First-principles data

Q: What does r2SCAN+rVV10 on r2SCAN geometries give for one impact of a neutral 25 eV Xe atom on amorphous SiO₂ with 4.1 Si-CH₃ per nm² (normal incidence, aimed 0.1 Å from the highest Si atom, on a line passing 1.28 Å from H 1.7 Å above the top and 1.40 Å from C 0.8 Å above the top, slab at 0 K) (remark: not checked against measurements; one trajectory, not a mean; a learned potential made the glass; too near zero to tell its sign)?
A: The energy of the relaxed post-impact slab and all outgoing species at rest, relative to the initial slab plus the isolated projectile is -0.04 eV.

Q: What does HSE06 ΔSCF on r2SCAN+rVV10 geometries give for a C atom (bonded to O, and to Zr of the surface) of intact adsorbed CO on monoclinic ZrO₂(1̄11) hydroxylated to 4.5 bridged OH groups/nm² (adsorbed at a surface density of 0.75 × 10¹⁴ per cm²) (remark: its lab check passed, but had no case like this; less sure, as electrons probably drifted into a level that the hole pulls down)?
A: The C 1s core-level binding energy (CLBE, from the surface's pre-adsorption vacuum level, aligned to one measured peak) is 294.01 eV.

Task: estimate the HSE06-D3(BJ)//r2SCAN+rVV10 with a CCSD(T) cluster correction result for the etch step H(g) → H (on its neighbour Si), with the surface's Si-Si parted (the first reaction of H• near the Si-Si back bond of (*GeCl)(*Si)2SiCl) on Si0.5Ge0.5(100)-(2×1), with one Cl on each dimer atom (near the site: one Si atom starts bonded to Si at 2.36, Si at 2.36, Si at 2.39, Ge at 2.41 Å, 1.22 nm² cell) (remark: not checked against measurements; one random arrangement of the alloy).
Answer: binding energy of the reactant on the surface before reaction (negative if bound) -0.02 eV and energy of reaction, separated reactants to product -0.90 eV

Task: estimate the RPBE//rev-vdW-DF2 result for HN(CH3)2 adsorbed on Al-terminated D023-ZrAl3(110) (remark: the same calculation in rev-vdW-DF2 missed its lab check on binding energies).
Answer: harmonic free energy of adsorption at 10 Pa and 200 °C 0.66 eV, harmonic free energy of adsorption at 10 Pa and 300 °C 0.90 eV and harmonic free energy of adsorption at 10 Pa and 400 °C 1.15 eV

Task: estimate the HSE06-D3(BJ)//r2SCAN+rVV10 result for the etch step *TiBr + HBr(g) → *TiBr-Br + H (on 1 O) (HBr splitting its H-Br bond; once the site has reacted with 1 HBr) on pristine tetragonal SrTiO₃(001) with TiO₂ termination (cell area 1.21 nm²) (remark: not checked against measurements).
Answer: binding energy of the reactant on the surface before reaction (negative if bound) -0.63 eV

Q: What does r2SCAN+rVV10 give for the etch step CF3I(g) → CF2 (on 1 Al) + F (on 1 Al) + I (on 1 Al), where the CF2 is held only through its F, with no bond from its C to the surface (CF3I breaking its C-I bond) on pristine AlN(101̄0) (in-plane cell area of 0.93 nm²) (remark: charges from the smooth valence density)?
A: The total Bader charge Q of the gas-derived atoms in the TS structure is -0.36 e.

Task: estimate the r2SCAN on HSE06 geometries result for B on N's site next to interstitial H in h-BN in P63/mmc (at the measured lattice, charge 0, spin 1/2, about Cs symmetry, nucleus: H with 2 B at 1.24 to 1.38 Å, part of the defect, 1.24 Å from the atom with the most spin).
Answer: isotropic ¹H HFCC a_iso 31.2 MHz, T(¹H) (A∥ = A_iso + 2T) -10.4 MHz and atomic spin population (Voronoi partitioning) 0.073 electrons

Q: What does r²SCAN give for an O atom (bonded to 1 In, 1 Ga and 1 Zn; 3.41 Å from the defect) at an O vacancy with one H 2.2 Å away (charge -1; as H on metal; the missing O was bonded to 1 In and 3 Zn; the metals nearest to the vacant site are Zn at 1.5 Å, In at 1.9 Å, Zn at 2.4 Å, Zn at 2.5 Å and Zn at 3.7 Å) in amorphous In-Ga-Zn oxide (In:Ga:Zn = 2:1:2) (remark: such values missed their lab check; a learned potential made the glass; metals trap two of the electrons, and in HSE06 such forms are almost never as stable as charge +1)?
A: The ¹⁷O quadrupolar coupling constant C_Q is 5.15 MHz and the EFG asymmetry parameter η is 0.22.

Task: estimate the r2SCAN+rVV10//rev-vdW-DF2 result for the elementary step *N₂H₄ → 2 *NH₂ on Ru(101̄5) in the presence of 8.9 preadsorbed NH species per nm² (A = 1.35 nm²) (remark: the same calculation in rev-vdW-DF2 missed its lab check on clean surfaces' barriers; the layer rearranges into a higher form than its reference, and a lower one may exist).
Answer: E_a from the adsorbed reactant 0.74 eV, reverse reaction barrier with respect to separately adsorbed products 3.07 eV and ΔE_a,app (covered − clean), with gas-phase reference states 1.30 eV

Q: What does r2SCAN+rVV10 give for the Al monomer at an A step (square microfacet) on Ir(111)?
A: The distance to the closest Ir atom at the foot of the step is 2.49 Å, the q_B at the foot of the step is 1.73 e and the magnitude of the Hirshfeld spin moment at the step's foot is 0.00 μB.

Q: What does PBEsol give for the band of the As-Si stretch of Si bonded to As and three C (one mode per cell) at the reacting site after the step SiMe3(NMe2) → SiMe3* + NMe2* on clean InAs(110) (simulation cell of 1.6 nm²) (remark: not checked against measurements; the product may have lower forms; rough, from few k-points)?
A: The in-plane IR intensity per cell (x + y) is 16 km/mol.

Task: estimate the PBEsol result for O impurity at the coincidence interface of (111)-oriented Cu and (110)-oriented W (1 solute per 1.11 nm², 10:8 surface unit cell match, twist angle 5.3°, W strain -0.3% and -2.3%) (remark: not checked against measurements; an idealized interface, with no sites tried inside the W).
Answer: min E_seg vs. interstitial solute in bulk Cu (E_seg < 0: segregation favored) -1.56 eV

Task: estimate the r2SCAN molecular dynamics result for the recoil ejection of F from the surface of fluorinated monoclinic HfO₂(001) with 7.6 bridging F per nm², then modified by replacing O with 2 F at 5.7 per nm² (outward normal impulse on the fluorine atom, bound to the surface via 3 hafnium neighbors and recessed 2.37 Å from the highest atom, recoil energy 16.62 eV, one trajectory in a 1.06 nm² cell at 0 K).
Answer: magnetization integrated over the atomic spheres of the F at 4.18 fs 0.00 μB, magnetization integrated over the atomic spheres of the F at 8.55 fs 0.00 μB, magnetization integrated over the atomic spheres of the F at 12.65 fs 0.00 μB, magnetization integrated over the atomic spheres of the F at 18.45 fs 0.00 μB, magnetization integrated over the atomic spheres of the F at 25.92 fs 0.00 μB and magnetization integrated over the atomic spheres of the F at 34.25 fs 0.00 μB

Task: estimate the HSE06 on r2SCAN+rVV10 geometries result for polar o-HfO₂ with 6.25% of the cations replaced by Y and 1.56% of the O sites left vacant as compensation ((001) film, +2% biaxial strain, Hf₃₀Y₂O₆₃ SQS cell, homogeneous polarization switching via Pbcm with O crossing the cation planes) (remark: not checked against measurements).
Answer: polarization switching barrier 202.3 meV per formula unit

Q: What does HSE06 on r2SCAN geometries give for a Ga atom (bonded to 4 O; 2.66 Å from the defect) at interstitial H (charge -1; as H on metal; nearest metals Ga at 1.6 Å, In at 2.0 Å, Ga at 2.7 Å, In at 2.7 Å and Ga at 3.3 Å) in amorphous In-Ga oxide (In:Ga = 1:1) (remark: such values missed their lab check; a learned potential made the glass; usually not the lowest form at this charge)?
A: The ⁷¹Ga QCC (C_Q) is 26.1 MHz.

Q: What does RPBE ΔSCF on r2SCAN+rVV10 geometries give for an O atom (in C4O4W; bonded to C) of the adsorbed product of the step W(CO)5* → W(CO)4* + CO* (earlier: W(CO)6 dissociates at its bond to CO) on bare Ta(110) slab (adsorbed at a surface density of 0.81 × 10¹⁴ per cm²) (remark: its lab check passed, but had no case like this; the product may have lower forms; a charge-transfer final state, so the main line may lie higher)?
A: The BE(O 1s) relative to the Fermi edge with single-line experimental calibration is 531.97 eV.

Task: estimate the r2SCAN on r2SCAN+rVV10 geometries result for a C atom (in C2H6InO; bonded to 3 H and O) of the adsorbed product of the step O-InMe2* + H2O2 → O-InMe(OMe)* + H2O (earlier: InMe3 binds at O-H and loses Me as CH4) on hydroxylated bixbyite In₂O₃(111) surface with 3.4 bridging OH groups per nm² (adsorbed at a surface density of 0.56 × 10¹⁴ per cm²) (remark: the product may have lower forms).
Answer: ground-state q_Bader(C) 0.51 e, Bader charge on core-ionised C, counting the hole's positive charge -0.57 e and Bader electron gain ΔN of the adsorbate in response to core ionization (overestimates the transferred charge) 0.13

Task: estimate the HSE06 on r2SCAN geometries result for an O atom (bonded to 3 Ga; 3.81 Å from the defect) at interstitial H (charge -1; as a hydroxyl; nearest metals Ga at 2.5 Å, Ga at 2.5 Å, Ga at 2.7 Å, Ga at 2.9 Å and Ga at 3.1 Å) in amorphous Ga₂O₃ (a-Ga₂O₃) (remark: such values missed their lab check; a learned potential made the glass; metals trap two of the electrons).
Answer: ¹⁷O quadrupolar coupling constant C_Q 5.80 MHz

Task: estimate the r2SCAN on HSE06 geometries result for the vacancy-scandium pair (v(O)–Sc(Hf)) in HZO in Pc, No. 7 (polar orthorhombic phase, Hf and Zr in alternate (001) planes, charge +2, spin 1/2, on the O site with 2 Hf and 1 Zr at a mean 2.11 Å, about C1 symmetry, nucleus: O with 2 Hf at 2.14 to 2.21 Å and 2 Zr at 2.20 to 2.22 Å, 2.72 Å from the atom with the most spin) (remark: in a test radical the isotropic part was over 25% off the all-electron value).
Answer: Fermi contact hyperfine coupling a_iso of ¹⁷O -1.84 MHz and ¹⁷O dipolar hyperfine coupling T (A∥ = a_iso + 2T) -3.69 MHz

Task: estimate the r²SCAN result for a free-standing wire, 0.46 nm across and running along [110], of tetragonal diplatinum silicide in I4/mmm, No. 139 (6 atoms per unit cell, composition Pt₄Si₂) (remark: partly reconstructed from the ideal cut; another spin state competes).
Answer: density of states at the Fermi level 0.430 states/(eV atom)

Task: estimate the HSE06 + one-dimensional multiphonon theory result for Al on Ga's site next to Li on Zn's site in InGaZnO4 in P2/m (with its cations ordered, net spin 2 μB at charge +1 and 1 μB at charge 0) (remark: the pair isn't bound at some charges; the carrier changes its orbital on the way; from an extrapolated curve; other routes probably dominate; such values missed their lab check badly, and real capture can be far faster).
Answer: direct nonradiative multiphonon electron capture cross section at T = 300 K, initial charge state +1 7.1e-23 cm², direct nonradiative multiphonon electron capture cross section at T = 150 K, initial charge state +1 2.6e-24 cm², direct nonradiative multiphonon electron capture cross section at T = 450 K, initial charge state +1 1.1e-21 cm², electron capture coefficient C_n at 300 K by direct multiphonon capture, initial charge state +1 1.7e-15 cm³/s and thermal activation energy of σ_n near 300 K, electron capture at q = +1 0.17 eV

Q: What does r2SCAN on HSE06 geometries give for Zn on Ge's site in rutile GeO2 in P42/mnm (charge +1, spin 3/2, about C2h symmetry, nucleus: O with 3 Ge at 1.88 to 1.90 Å, 4.8 Å from the atom with the most spin, mean of 2 alike) (remark: in a test radical the isotropic part was over 25% off the all-electron value)?
A: The Fermi contact hyperfine coupling a_iso of ¹⁷O is -1.07 MHz and the ¹⁷O dipolar hyperfine coupling T (A∥ = a_iso + 2T) is -0.95 MHz.

Task: estimate the r2SCAN+rVV10 result for initially bare monoclinic WO3(001), after adsorbing 0.9 HBr per nm² (1.08 nm² cell).
Answer: mean net atomic charge (Bader) before modification, surface O that gains 1 added H neighbors -0.80 e and mean Bader charge of surface O bonded to 1 added H, after modification -1.05 e

Q: What does HISS give for an O vacancy near the interface of HfO2/SiO2 on Si(001) (model 2) (1.0 Å into amorphous SiO₂ from interface 1, the upper Si(001) face against SiO₂) (remark: one site in one model; shallow levels aren't counted)?
A: The defect charge stable across the Si bandgap is 0.00 e.